Simulation summary

Q: What does BLYP give for a neutral bismuth-site vacancy (VBi) (next to 3 I, 2 S and 1 Te) in a sheet of Bi2STeI2 (36-atom cell, from the pure elements) (remark: doubtful: it includes the strain energy of another functional's geometry)?
A: The defect formation enthalpy ΔHf is 2.0 eV.

Q: What does DFT-PBEsol give for a neutral lithium-site vacancy (VLi) in double perovskite LiLa2MoO6 (40-atom cell, from the pure elements)?
A: The defect formation enthalpy ΔHf is 2.4 eV.

Task: estimate the DFT-PBEsol result for a neutral silicon-on-gold antisite (SiAu) in NpAu2Si2 [I4/mmm] (25-atom cell, from the pure elements).
Answer: defect formation enthalpy ΔHf 1.0 eV

Q: What does DFT-PBEsol give for a neutral Sb vacancy in Ti6PdSb2 [P31m] (27-atom cell, from the pure elements)?
A: The defect formation enthalpy ΔHf is 4.1 eV.

Q: What does DFT-PBEsol give for a neutral vanadium-site vacancy (v_V) in HfVCo4 [F-43m] (24-atom cell, from the pure elements)?
A: The defect formation enthalpy ΔHf is 1.8 eV.

Q: What does PET-OMat-S (machine-learned potential) give for a neutral nitrogen-site vacancy (VN) (site 6 of 7) in Ga3Al5N7As [Cm] (32-atom cell, from the pure elements)?
A: The defect formation enthalpy ΔHf is 4.0 eV.

Task: estimate the DFT (r2SCAN) result for a neutral silicon-site vacancy (VSi) in Pt5AgSi [P4/mmm] (28-atom cell, from the pure elements).
Answer: defect formation enthalpy ΔHf 3.7 eV

Task: estimate the DFT (r2SCAN) result for a neutral Sn vacancy (site 2 of 2) in Pd9GaSn2 [I4mm] (24-atom cell, from the pure elements).
Answer: defect formation enthalpy ΔHf 3.1 eV

Task: estimate the PET-OMat-S+D3(BJ) (machine-learned potential) result for a neutral phosphorus-site vacancy (VP) in pyrite platinum diphosphide (24-atom cell, P-rich).
Answer: defect formation enthalpy ΔHf 3.7 eV

Q: What does DFT-PBEsol give for a neutral selenium-site vacancy (VSe) (site 5 of 6) in MgPb3Sn2Se6 [P3m1] (36-atom cell, from the pure elements)?
A: The defect formation enthalpy ΔHf is 2.1 eV.

Task: estimate the PET-OMat-S+D3(BJ) (machine-learned potential) result for a neutral aluminum-site vacancy (VAl) (site 1 of 2) in InAlO3 [R3] (40-atom cell, from the pure elements).
Answer: defect formation enthalpy ΔHf 12.2 eV

Q: What does MACE-MPA-0 (machine-learned potential) give for a neutral oxygen interstitial defect (O_i) in In3Ga3P4As2 [Pmm2] (24-atom cell, from the pure elements)?
A: The defect formation enthalpy ΔHf is -1.7 eV.

Q: What does DFT (r2SCAN) give for a neutral lithium interstitial defect (Li_i) in BaLaNO [R3m] (28-atom cell, from the pure elements)?
A: The defect formation enthalpy ΔHf is 1.1 eV.

Q: What does AM05 give for a neutral rhodium-on-scandium antisite (RhSc) in Sc2Rh6B [Fm-3m] (36-atom cell, from the pure elements) (remark: doubtful: it includes the strain energy of another functional's geometry)?
A: The defect formation enthalpy ΔHf is 3.5 eV.

Q: What does TM give for a neutral cobalt-site vacancy (VCo) in Mg2Co3Ga [R-3m] (24-atom cell, from the pure elements) (remark: doubtful: it includes the strain energy of another functional's geometry)?
A: The defect formation enthalpy ΔHf is 1.6 eV.

Q: What does DFT (r2SCAN) give for a neutral lanthanum-site vacancy (VLa) (next to 4 Sb and 2 Se) in La2SbSe [P4/mmm] (32-atom cell, from the pure elements)?
A: The defect formation enthalpy ΔHf is 3.3 eV.

Task: estimate the DFT-PBEsol result for a neutral silicon-site vacancy (VSi) (site 6 of 13) in ordered Sn0.1875Si0.8125 [Cm] (48-atom cell, Si-rich).
Answer: defect formation enthalpy ΔHf 1.0 eV

Q: What does DFT-PBEsol give for a neutral hafnium-site vacancy (VHf) (site 2 of 3) in Hf3Zr3CN5 [Pmm2] (24-atom cell, from the pure elements) (remark: doubtful)?
A: The defect formation enthalpy ΔHf is 4.7 eV.

Q: What does SG4 give for a neutral rhodium-site vacancy (VRh) (site 2 of 4) in Mg3LaRh8 [Cm] (36-atom cell, from the pure elements) (remark: doubtful: it includes the strain energy of another functional's geometry)?
A: The defect formation enthalpy ΔHf is 1.5 eV.

Q: What does hybrid DFT (HSE06) give for a neutral oxygen-site vacancy (VO) (site 1 of 2) in Sc2IrO6 [P42/mnm] (36-atom cell, from the pure elements) (remark: doubtful: it includes the strain energy of another functional's geometry)?
A: The defect formation enthalpy ΔHf is 1.6 eV.

Q: What does DFT-PBEsol give for a neutral carbon-site vacancy (VC) in SnSi3C2Ge2 [Fmm2] (32-atom cell, from the pure elements)?
A: The defect formation enthalpy ΔHf is 0.1 eV.

Q: What does DFT-PBEsol give for a neutral sulfur-site vacancy (VS) (site 2 of 5) in Mg2Pb4S5Se [Pmm2] (24-atom cell, from the pure elements)?
A: The defect formation enthalpy ΔHf is 2.5 eV.

Q: What does DFT-PBEsol give for a neutral palladium-site vacancy (VPd) in Pd3AuP8 [R-3] (24-atom cell, from the pure elements)?
A: The defect formation enthalpy ΔHf is 4.1 eV.

Task: estimate the DFT (r2SCAN) result for a neutral rhodium-site vacancy (v_Rh) (site 1 of 5) in VFeRh14 [P4/mmm] (32-atom cell, from the pure elements).
Answer: defect formation enthalpy ΔHf 1.8 eV

Task: estimate the DFT-PBEsol result for a neutral gallium-on-scandium antisite (GaSc) in YScGa [P4/nmm] (24-atom cell, from the pure elements).
Answer: defect formation enthalpy ΔHf -0.6 eV

Task: estimate the PET-OMat-S (machine-learned potential) result for a neutral lead-site vacancy (VPb) (site 1 of 3) in Pb4Sn4Se3Te5 [Cm] (32-atom cell, from the pure elements).
Answer: defect formation enthalpy ΔHf 1.1 eV

Q: What does DFT (r2SCAN) give for a neutral Pt vacancy (4-fold site) in Ca2Pt3AlGe4 [P-4m2] (30-atom cell, from the pure elements)?
A: The defect formation enthalpy ΔHf is 2.0 eV.

Q: What does hybrid DFT (HSE06) give for a neutral Au vacancy in PdAu2Al6 [C2/m] (45-atom cell, from the pure elements) (remark: doubtful: it includes the strain energy of another functional's geometry)?
A: The defect formation enthalpy ΔHf is 2.6 eV.

Task: estimate the r2SCAN+SOC result for a neutral hydrogen interstitial defect (H_i) in ScPdZn4 [F-43m] (24-atom cell, from the pure elements).
Answer: defect formation enthalpy ΔHf 0.7 eV

Q: What does r2SCAN+D4 give for a neutral gallium-site vacancy (VGa) (site 6 of 7) in InGa7P5As3 [Pm] (32-atom cell, from the pure elements)?
A: The defect formation enthalpy ΔHf is 4.6 eV.

Task: estimate the r2SCAN+D3(BJ) result for a neutral Se vacancy in TiSn3S6Se2 [P-3m1] (36-atom cell, from the pure elements) (remark: doubtful: it includes the strain energy of another functional's geometry).
Answer: defect formation enthalpy ΔHf 1.6 eV

Task: estimate the DFT (r2SCAN) result for a neutral C interstitial in TiNi2Si2 [I4/mmm] (25-atom cell, from the pure elements).
Answer: defect formation enthalpy ΔHf 1.9 eV